CdSe(110) (F-43m)/CdZnTe2(100) (P-4m2) [zincblende (110)] heterojunction, coincidence cell 2 by r²SCAN+rVV10 (remark: not checked against measurements) -> VBO (film − the substrate) -0.86 eV, CBO (film − the substrate) -1.06 eV
amorphous Ta0.9Si0.1O1.78N0.45 on GaN by r²SCAN with hybrid band edges (remark: a learned potential made the glass; this method failed a lab check: barrier for electrons) -> conduction band offset (barrier for electrons) 0.983 eV
InSb(100) (F-43m)/AgInTe2(001) (I-42d) heterojunction, coincidence cell 2 by HSE06 hybrid DFT (remark: not checked against measurements) -> VBO (film − the substrate) 0.14 eV, CBO (film − the substrate) -0.58 eV
TiAl/InAlP2(110) Schottky contact by r²SCAN with HSE06 band edges (remark: this method failed a lab check: a barrier's change between two contacts on one III–V crystal; this method failed a lab check: a barrier's change between two nitrides or other such compounds on Si or Ge) -> Ec − EF at the interface 0.75 eV, EF − Ev at the interface 1.48 eV
PdTe2 on 6H-SiC(000-1) by r2SCAN meta-GGA -> specific interface energy γi 1.25 J m⁻²
Mg4Ta2O9(0001) (P-3c1) with a Pt(111) (Fm-3m) overlayer by r²SCAN+rVV10 -> shortest distance across the interface 2.42 Å, interfacial dipole 1.49 eV
VIr on 4H-SiC(0001) by r2SCAN meta-GGA -> specific interface energy γi 1.24 J m⁻²
CuAl2-type Ta2Si(112)–CuAu(101) interface by r²SCAN+rVV10 -> separation work 3.19 J m⁻², metal–substrate work of adhesion Wa (not exceeding 2σ_metal) 2.81 J m⁻², angle of contact 0 deg, interfacial distance 1.71 Å
ZnSiAs2(100) (I-42d)/ZnSe(100) (F-43m) heterojunction, coincidence cell 2 by r²SCAN+rVV10 with dielectric-dependent hybrid r²SCAN band edges (remark: not checked against measurements) -> VBO (film − the substrate) 0.66 eV, CBO (film − the substrate) -0.32 eV
bilayer Al2Si4O11 by r²SCAN+rVV10 -> work of adhesion (Wad) 0.237 J m⁻², ks 24.4 GPa/nm, interlayer gap d_gap (nucleus to nucleus) 2.421 Å
monolayer MoS2 on Pb(100) by r²SCAN+rVV10 with HSE06 band edges (remark: this method failed a lab check: a barrier's change between two contacts, against spectra) -> Ec − EF at the interface 0.315 eV, EF − Ev at the interface 1.763 eV
Sb_Si at the rough SiO2/Si(001) interface, 1.69×10¹⁴/cm² by r2SCAN meta-GGA (remark: includes band bending; an idealized interface; this method failed its lab check) -> upward shift of the SiO2 band edges relative to silicon caused by the dopant -0.52 eV
P-6m2 TaN(11-20) on C2/m NiPS3(001) by r²SCAN+rVV10 (remark: this method failed a lab check: work of separation) -> ideal work of separation (W_sep) 1.41 J m⁻²
β-AlIn0.25Ga0.75O3/β-Al0.75Ga1.25O3 heterojunction on a (010) β-Ga2O3 substrate by a dielectric-dependent hybrid + spin-orbit coupling -> CBO (second layer − the first layer) 0.142 eV, computed bandgap of the first layer 5.733 eV, computed bandgap of the second layer 5.781 eV
I-42d CdGeAs2(101) on I-42d CdSnP2(101), fit 2 by r²SCAN+rVV10 -> ideal work of adhesion 1.55 J m⁻², minimum film–substrate interatomic distance 2.34 Å, interfacial dipole -0.06 eV
TiRu(111) (Pm-3m) contact to Ag2BaS2(0001) (P-3m1) by r²SCAN+rVV10 with HSE06 band edges (remark: this method failed a lab check: a barrier's change between two metals on one substrate) -> Ec − EF at the interface 0.04 eV, EF − Ev at the interface 1.95 eV
Hf3AlN(001) (Cmcm) contact to Ca3GeO(110) (Imma) by r²SCAN+rVV10 with HSE06 band edges (remark: this method failed a lab check: a barrier's change between two metals on one substrate) -> Ec − EF at the interface 0.28 eV, EF − Ev at the interface 0.33 eV
monolayer In2Se3-tet stacked on monolayer GaS by HSE06 with r²SCAN's spin-orbit shift -> computed bandgap of the bottom layer 3.297 eV, computed bandgap of the top layer 1.504 eV
ReB2/GaAs(110) Schottky contact by r²SCAN with HSE06 band edges (remark: this method failed its lab check) -> Ec − EF at the interface 0.45 eV, EF − Ev at the interface 0.78 eV
I-4 ZnAl2Se4(100) on Ia-3 La2O3(110) by r²SCAN+rVV10 with HSE06 band edges -> VBO (film − the substrate) -1.98 eV, CBO (film − the substrate) -3.67 eV
Si3Ge(110) (P-4m2) [diamond structure (100)]/ZnSiAs2(100) (I-42d) heterojunction, coincidence cell 3 by r²SCAN+rVV10 (remark: not checked against measurements) -> VBO (film − the substrate) -0.07 eV, CBO (film − the substrate) -0.94 eV
Fm-3m ScSb(100) on Pn-3m SiC2N4(100) by r²SCAN+rVV10 (remark: this method failed a lab check: work of separation) -> ideal work of separation (W_sep) 0.14 J m⁻²
Ga(010) on LiTaO3(10−10) (lithium niobate structure) by r²SCAN+rVV10 (remark: this method failed a lab check: a work of adhesion's change between two substrates) -> separation work 0.81 J m⁻², metal–substrate work of adhesion Wa (not exceeding 2σ_metal) 0.81 J m⁻², angle of contact 113 deg
Hf2Si/Si(110) Schottky contact, with interfacial Te by r2SCAN meta-GGA -> specific interface energy γi 1.10 J m⁻²